Calculated properties

- Sr0.5Ca0.5TiO3/AgNbO3 on AgNbO3(001): a dielectric-dependent hybrid with spin–orbit coupling (remark: this method failed a lab check: barrier for electrons) band offset CBM(AgNbO$_3$) − CBM(Sr$_{0.5}$Ca$_{0.5}$TiO$_3$) -0.710 eV
- AlAs/In$_{0.375}$Ga$_{0.625}$As$_{0.1875}$P$_{0.8125}$ heterojunction on GaAs(001): HSE06 with spin–orbit coupling band offset CBM(In$_{0.375}$Ga$_{0.625}$As$_{0.1875}$P$_{0.8125}$) − CBM(AlAs) 0.000685 eV, band offset VBM(AlAs) − VBM(In$_{0.375}$Ga$_{0.625}$As$_{0.1875}$P$_{0.8125}$) -0.206 eV, calculated energy gap of AlAs 1.97 eV, calculated energy gap of In$_{0.375}$Ga$_{0.625}$As$_{0.1875}$P$_{0.8125}$ 1.77 eV
- NaTaO$_3$/Bi$_{0.5}$La$_{0.5}$AlO$_3$ heterojunction on Sr$_{0.5}$Pb$_{0.5}$GeO$_3$(001): a dielectric-dependent hybrid with spin–orbit coupling (remark: this method failed a lab check: barrier for electrons) band offset CBM(La$_{0.5}$Bi$_{0.5}$AlO$_3$) − CBM(NaTaO$_3$) 0.319 eV
- In$_{0.75}$Al$_{0.25}$As$_{0.75}$Sb$_{0.25}$/GaSb heterojunction on GaSb(001): HSE06 with spin–orbit coupling band offset CBM(GaSb) − CBM(In$_{0.75}$Al$_{0.25}$As$_{0.75}$Sb$_{0.25}$) 0.528 eV, band offset VBM(In$_{0.75}$Al$_{0.25}$As$_{0.75}$Sb$_{0.25}$) − VBM(GaSb) -0.469 eV, calculated energy gap of In$_{0.75}$Al$_{0.25}$As$_{0.75}$Sb$_{0.25}$ 0.531 eV, calculated energy gap of GaSb 0.589 eV
- Al$_{0.75}$In$_{0.25}$As/Ga$_{0.75}$Al$_{0.25}$As heterojunction on GaAs(001): HSE06 with spin–orbit coupling band offset CBM(Al$_{0.25}$Ga$_{0.75}$As) − CBM(In$_{0.25}$Al$_{0.75}$As) 0.00930 eV, band offset VBM(In$_{0.25}$Al$_{0.75}$As) − VBM(Al$_{0.25}$Ga$_{0.75}$As) -0.177 eV, calculated energy gap of Al0.75In0.25As 1.79 eV, calculated energy gap of Ga0.75Al0.25As 1.62 eV
- Al$_{0.1875}$In$_{0.8125}$Sb/InSb heterojunction on In$_{0.875}$Ga$_{0.125}$Sb(001): HSE06 with spin–orbit coupling band offset CBM(InSb) − CBM(In$_{0.8125}$Al$_{0.1875}$Sb) -0.192 eV, band offset VBM(In$_{0.8125}$Al$_{0.1875}$Sb) − VBM(InSb) -0.101 eV, calculated energy gap of Al0.1875In0.8125Sb 0.396 eV, calculated energy gap of InSb 0.103 eV
- AlP$_{0.4375}$As$_{0.5625}$/AlAs heterojunction on GaAs(001): HSE06 with spin–orbit coupling band offset CBM(AlAs) − CBM(AlAs$_{0.5625}$P$_{0.4375}$) 0.210 eV, band offset VBM(AlAs$_{0.5625}$P$_{0.4375}$) − VBM(AlAs) -0.152 eV, calculated energy gap of AlP0.4375As0.5625 1.91 eV, calculated energy gap of AlAs 1.97 eV
- In$_{0.5}$Ga$_{0.5}$As$_{0.5}$Sb$_{0.5}$/Al$_{0.5}$In$_{0.5}$As heterojunction on InP(001): HSE06 with spin–orbit coupling band offset CBM(In$_{0.5}$Al$_{0.5}$As) − CBM(In$_{0.5}$Ga$_{0.5}$As$_{0.5}$Sb$_{0.5}$) 0.190 eV, band offset VBM(In$_{0.5}$Ga$_{0.5}$As$_{0.5}$Sb$_{0.5}$) − VBM(In$_{0.5}$Al$_{0.5}$As) 0.830 eV, calculated energy gap of In$_{0.5}$Ga$_{0.5}$As$_{0.5}$Sb$_{0.5}$ 0.409 eV, calculated energy gap of Al0.5In0.5As 1.43 eV
- GaAs/In0.0625Al0.1875Ga0.75As0.8125Sb0.1875 on GaAs(001): HSE06 with spin–orbit coupling band offset CBM(In$_{0.0625}$Al$_{0.1875}$Ga$_{0.75}$As$_{0.8125}$Sb$_{0.1875}$) − CBM(GaAs) 0.118 eV, band offset VBM(GaAs) − VBM(In$_{0.0625}$Al$_{0.1875}$Ga$_{0.75}$As$_{0.8125}$Sb$_{0.1875}$) -0.230 eV, calculated energy gap of GaAs 1.30 eV, calculated energy gap of In$_{0.0625}$Al$_{0.1875}$Ga$_{0.75}$As$_{0.8125}$Sb$_{0.1875}$ 1.19 eV
- Sn$_{0.125}$Ge$_{0.875}$/Si$_{0.0625}$Ge$_{0.84375}$Sn$_{0.09375}$ heterojunction on Si$_{0.5}$Ge$_{0.5}$(001): HSE06 with spin–orbit coupling band offset CBM(Si$_{0.0625}$Ge$_{0.84375}$Sn$_{0.09375}$) − CBM(Ge$_{0.875}$Sn$_{0.125}$) 0.0483 eV, band offset VBM(Ge$_{0.875}$Sn$_{0.125}$) − VBM(Si$_{0.0625}$Ge$_{0.84375}$Sn$_{0.09375}$) 0.0872 eV, calculated energy gap of Si$_{0.0625}$Ge$_{0.84375}$Sn$_{0.09375}$ 0.429 eV
- Ge$_{0.09375}$Si$_{0.90625}$/Ge$_{0.46875}$Si$_{0.53125}$ heterojunction on Si$_{0.75}$Ge$_{0.25}$(001): HSE06 with spin–orbit coupling band offset CBM(Si$_{0.53125}$Ge$_{0.46875}$) − CBM(Si$_{0.90625}$Ge$_{0.09375}$) 0.252 eV, band offset VBM(Si$_{0.90625}$Ge$_{0.09375}$) − VBM(Si$_{0.53125}$Ge$_{0.46875}$) -0.318 eV, calculated energy gap of Ge0.09375Si0.90625 0.986 eV, calculated energy gap of Ge0.46875Si0.53125 0.920 eV
- GaP$_{0.625}$As$_{0.375}$/GaAs heterojunction on GaAs(001): HSE06 with spin–orbit coupling band offset CBM(GaAs) − CBM(GaAs$_{0.375}$P$_{0.625}$) -0.216 eV, band offset VBM(GaAs$_{0.375}$P$_{0.625}$) − VBM(GaAs) -0.161 eV, calculated energy gap of GaP0.625As0.375 1.68 eV, calculated energy gap of GaAs 1.30 eV
- β-Ga0.75Al1.25O3/β-Ga1.5Al0.5O3 heterojunction on β-Ga0.75Al1.25O3(010): a dielectric-dependent hybrid with spin–orbit coupling band offset CBM(β-Ga1.5Al0.5O3) − CBM(β-Ga0.75Al1.25O3) -0.875 eV, calculated energy gap of β-Ga0.75Al1.25O3 6.74 eV, calculated energy gap of β-Ga1.5Al0.5O3 5.71 eV
- In$_{0.1875}$Al$_{0.1875}$Ga$_{0.625}$As$_{0.5}$Sb$_{0.5}$/In$_{0.5}$Al$_{0.5}$As$_{0.75}$Sb$_{0.25}$ heterojunction on InP(001): HSE06 with spin–orbit coupling band offset CBM(In$_{0.5}$Al$_{0.5}$As$_{0.75}$Sb$_{0.25}$) − CBM(In$_{0.1875}$Al$_{0.1875}$Ga$_{0.625}$As$_{0.5}$Sb$_{0.5}$) -0.0254 eV, band offset VBM(In$_{0.1875}$Al$_{0.1875}$Ga$_{0.625}$As$_{0.5}$Sb$_{0.5}$) − VBM(In$_{0.5}$Al$_{0.5}$As$_{0.75}$Sb$_{0.25}$) 0.287 eV, calculated energy gap of In$_{0.1875}$Al$_{0.1875}$Ga$_{0.625}$As$_{0.5}$Sb$_{0.5}$ 0.862 eV, calculated energy gap of In$_{0.5}$Al$_{0.5}$As$_{0.75}$Sb$_{0.25}$ 1.12 eV
- KSb$_{0.5}$Ta$_{0.5}$O$_3$/SrTiO$_3$ heterojunction on CaZr$_{0.75}$Ti$_{0.25}$O$_3$(001): a dielectric-dependent hybrid with spin–orbit coupling (remark: this method failed a lab check: barrier for electrons) band offset CBM(SrTiO$_3$) − CBM(KTa$_{0.5}$Sb$_{0.5}$O$_3$) -0.876 eV
- GaAs/Al$_{0.25}$Ga$_{0.75}$As$_{0.625}$Sb$_{0.375}$ heterojunction on GaAs(001): HSE06 with spin–orbit coupling band offset CBM(Al$_{0.25}$Ga$_{0.75}$As$_{0.625}$Sb$_{0.375}$) − CBM(GaAs) 0.305 eV, band offset VBM(GaAs) − VBM(Al$_{0.25}$Ga$_{0.75}$As$_{0.625}$Sb$_{0.375}$) -0.429 eV, calculated energy gap of GaAs 1.30 eV, calculated energy gap of Al$_{0.25}$Ga$_{0.75}$As$_{0.625}$Sb$_{0.375}$ 1.18 eV
- AlAs0.8125P0.1875/Al0.5625Ga0.4375As0.3125P0.6875 on GaAs(110): HSE06 with spin–orbit coupling band offset CBM(Al$_{0.5625}$Ga$_{0.4375}$As$_{0.3125}$P$_{0.6875}$) − CBM(AlAs$_{0.8125}$P$_{0.1875}$) 0.0993 eV, band offset VBM(AlAs$_{0.8125}$P$_{0.1875}$) − VBM(Al$_{0.5625}$Ga$_{0.4375}$As$_{0.3125}$P$_{0.6875}$) -0.114 eV, calculated energy gap of AlAs$_{0.8125}$P$_{0.1875}$ 1.99 eV, calculated energy gap of Al$_{0.5625}$Ga$_{0.4375}$As$_{0.3125}$P$_{0.6875}$ 1.97 eV
- GaAs0.3125P0.6875/In0.1875Al0.6875Ga0.125P on GaAs(001): HSE06 with spin–orbit coupling band offset CBM(In$_{0.1875}$Al$_{0.6875}$Ga$_{0.125}$P) − CBM(GaAs$_{0.3125}$P$_{0.6875}$) -0.272 eV, band offset VBM(GaAs$_{0.3125}$P$_{0.6875}$) − VBM(In$_{0.1875}$Al$_{0.6875}$Ga$_{0.125}$P) 0.602 eV, calculated energy gap of GaAs$_{0.3125}$P$_{0.6875}$ 1.66 eV, calculated energy gap of In$_{0.1875}$Al$_{0.6875}$Ga$_{0.125}$P 1.99 eV
- In0.3125Ga0.6875As/Al0.625Ga0.375As0.75P0.25 on GaAs(001): HSE06 with spin–orbit coupling band offset CBM(Al$_{0.625}$Ga$_{0.375}$As$_{0.75}$P$_{0.25}$) − CBM(In$_{0.3125}$Ga$_{0.6875}$As) 0.477 eV, band offset VBM(In$_{0.3125}$Ga$_{0.6875}$As) − VBM(Al$_{0.625}$Ga$_{0.375}$As$_{0.75}$P$_{0.25}$) 0.558 eV, calculated energy gap of In$_{0.3125}$Ga$_{0.6875}$As 0.878 eV, calculated energy gap of Al$_{0.625}$Ga$_{0.375}$As$_{0.75}$P$_{0.25}$ 1.91 eV
- Ga$_{0.4375}$Al$_{0.5625}$Sb/Ga$_{0.875}$Al$_{0.125}$Sb heterojunction on InAs(001): HSE06 with spin–orbit coupling band offset CBM(Al$_{0.125}$Ga$_{0.875}$Sb) − CBM(Al$_{0.5625}$Ga$_{0.4375}$Sb) -0.299 eV, band offset VBM(Al$_{0.5625}$Ga$_{0.4375}$Sb) − VBM(Al$_{0.125}$Ga$_{0.875}$Sb) -0.191 eV, calculated energy gap of Ga0.4375Al0.5625Sb 1.22 eV, calculated energy gap of Ga0.875Al0.125Sb 0.733 eV
- Al$_{0.0625}$In$_{0.9375}$P/In$_{0.75}$Al$_{0.25}$As$_{0.4375}$P$_{0.5625}$ heterojunction on InP(001): HSE06 with spin–orbit coupling band offset CBM(In$_{0.75}$Al$_{0.25}$As$_{0.4375}$P$_{0.5625}$) − CBM(In$_{0.9375}$Al$_{0.0625}$P) 0.0468 eV, band offset VBM(In$_{0.9375}$Al$_{0.0625}$P) − VBM(In$_{0.75}$Al$_{0.25}$As$_{0.4375}$P$_{0.5625}$) -0.115 eV, calculated energy gap of Al0.0625In0.9375P 1.48 eV, calculated energy gap of In$_{0.75}$Al$_{0.25}$As$_{0.4375}$P$_{0.5625}$ 1.42 eV
- InP0.3125As0.6875/Al0.625Ga0.375P0.3125Sb0.6875 heterojunction on InP0.3125As0.6875(001): HSE06 with spin–orbit coupling band offset CBM(Al$_{0.625}$Ga$_{0.375}$P$_{0.3125}$Sb$_{0.6875}$) − CBM(InAs$_{0.6875}$P$_{0.3125}$) 0.905 eV, band offset VBM(InAs$_{0.6875}$P$_{0.3125}$) − VBM(Al$_{0.625}$Ga$_{0.375}$P$_{0.3125}$Sb$_{0.6875}$) -0.344 eV, calculated energy gap of InP0.3125As0.6875 0.605 eV, calculated energy gap of Al$_{0.625}$Ga$_{0.375}$P$_{0.3125}$Sb$_{0.6875}$ 1.17 eV
- Ge$_{0.96875}$Si$_{0.03125}$/Ge$_{0.71875}$Si$_{0.28125}$ heterojunction on Si(001): HSE06 with spin–orbit coupling band offset CBM(Si$_{0.28125}$Ge$_{0.71875}$) − CBM(Si$_{0.03125}$Ge$_{0.96875}$) -0.116 eV, band offset VBM(Si$_{0.03125}$Ge$_{0.96875}$) − VBM(Si$_{0.28125}$Ge$_{0.71875}$) 0.264 eV, calculated energy gap of Ge0.96875Si0.03125 0.483 eV, calculated energy gap of Ge0.71875Si0.28125 0.630 eV
- GaAs/In$_{0.3125}$Al$_{0.5625}$Ga$_{0.125}$P heterojunction on GaAs(110): HSE06 with spin–orbit coupling band offset CBM(In$_{0.3125}$Al$_{0.5625}$Ga$_{0.125}$P) − CBM(GaAs) 0.116 eV, band offset VBM(GaAs) − VBM(In$_{0.3125}$Al$_{0.5625}$Ga$_{0.125}$P) 0.750 eV, calculated energy gap of GaAs 1.30 eV, calculated energy gap of In$_{0.3125}$Al$_{0.5625}$Ga$_{0.125}$P 2.17 eV
- Ga0.375In0.625Sb/InSb heterojunction on Ga0.375In0.625Sb(001): HSE06 with spin–orbit coupling band offset CBM(InSb) − CBM(In$_{0.625}$Ga$_{0.375}$Sb) 0.0769 eV, band offset VBM(In$_{0.625}$Ga$_{0.375}$Sb) − VBM(InSb) -0.0905 eV, calculated energy gap of Ga0.375In0.625Sb 0.127 eV, calculated energy gap of InSb 0.113 eV
- GaSb/In0.75Ga0.25As on GaSb(001): HSE06 with spin–orbit coupling band offset CBM(In$_{0.75}$Ga$_{0.25}$As) − CBM(GaSb) -0.875 eV, band offset VBM(GaSb) − VBM(In$_{0.75}$Ga$_{0.25}$As) 0.479 eV, calculated energy gap of GaSb 0.589 eV, calculated energy gap of In$_{0.75}$Ga$_{0.25}$As 0.194 eV
- Ga$_{0.8125}$In$_{0.1875}$As/Al$_{0.8125}$Ga$_{0.1875}$As$_{0.8125}$P$_{0.1875}$ heterojunction on Al$_{0.6875}$Ga$_{0.3125}$As(110): HSE06 with spin–orbit coupling band offset CBM(Al$_{0.8125}$Ga$_{0.1875}$As$_{0.8125}$P$_{0.1875}$) − CBM(In$_{0.1875}$Ga$_{0.8125}$As) 0.289 eV, band offset VBM(In$_{0.1875}$Ga$_{0.8125}$As) − VBM(Al$_{0.8125}$Ga$_{0.1875}$As$_{0.8125}$P$_{0.1875}$) 0.624 eV, calculated energy gap of Ga0.8125In0.1875As 1.05 eV, calculated energy gap of Al$_{0.8125}$Ga$_{0.1875}$As$_{0.8125}$P$_{0.1875}$ 1.96 eV
- In0.5625Al0.4375As0.875P0.125/InP0.75As0.25 heterojunction on InP0.75As0.25(110): HSE06 with spin–orbit coupling band offset CBM(InAs$_{0.25}$P$_{0.75}$) − CBM(In$_{0.5625}$Al$_{0.4375}$As$_{0.875}$P$_{0.125}$) -0.254 eV, band offset VBM(In$_{0.5625}$Al$_{0.4375}$As$_{0.875}$P$_{0.125}$) − VBM(InAs$_{0.25}$P$_{0.75}$) 0.0691 eV, calculated energy gap of In$_{0.5625}$Al$_{0.4375}$As$_{0.875}$P$_{0.125}$ 1.27 eV, calculated energy gap of InP0.75As0.25 1.08 eV
- In0.6875Ga0.3125As/InAs on In0.5Al0.5As(001): HSE06 with spin–orbit coupling band offset CBM(InAs) − CBM(In$_{0.6875}$Ga$_{0.3125}$As) -0.0707 eV, band offset VBM(In$_{0.6875}$Ga$_{0.3125}$As) − VBM(InAs) -0.0911 eV, calculated energy gap of In$_{0.6875}$Ga$_{0.3125}$As 0.479 eV, calculated energy gap of InAs 0.318 eV
- In$_{0.25}$Al$_{0.5}$Ga$_{0.25}$N/GaN heterojunction on GaN(0001): HSE06 with spin–orbit coupling band offset CBM(GaN) − CBM(In$_{0.25}$Al$_{0.5}$Ga$_{0.25}$N) 0.135 eV, calculated energy gap of GaN 3.22 eV
- GaAs/Al$_{0.9375}$Ga$_{0.0625}$As$_{0.9375}$P$_{0.0625}$ heterojunction on GaAs(110): HSE06 with spin–orbit coupling band offset CBM(Al$_{0.9375}$Ga$_{0.0625}$As$_{0.9375}$P$_{0.0625}$) − CBM(GaAs) 0.101 eV, band offset VBM(GaAs) − VBM(Al$_{0.9375}$Ga$_{0.0625}$As$_{0.9375}$P$_{0.0625}$) 0.575 eV, calculated energy gap of GaAs 1.30 eV, calculated energy gap of Al$_{0.9375}$Ga$_{0.0625}$As$_{0.9375}$P$_{0.0625}$ 1.98 eV
- In$_{0.3125}$Ga$_{0.6875}$P$_{0.5625}$Sb$_{0.4375}$/In$_{0.875}$Al$_{0.125}$As$_{0.1875}$P$_{0.8125}$ heterojunction on InP(001): HSE06 with spin–orbit coupling band offset CBM(In$_{0.875}$Al$_{0.125}$As$_{0.1875}$P$_{0.8125}$) − CBM(In$_{0.3125}$Ga$_{0.6875}$P$_{0.5625}$Sb$_{0.4375}$) -0.162 eV, band offset VBM(In$_{0.3125}$Ga$_{0.6875}$P$_{0.5625}$Sb$_{0.4375}$) − VBM(In$_{0.875}$Al$_{0.125}$As$_{0.1875}$P$_{0.8125}$) 0.622 eV, calculated energy gap of In$_{0.3125}$Ga$_{0.6875}$P$_{0.5625}$Sb$_{0.4375}$ 0.947 eV, calculated energy gap of In$_{0.875}$Al$_{0.125}$As$_{0.1875}$P$_{0.8125}$ 1.41 eV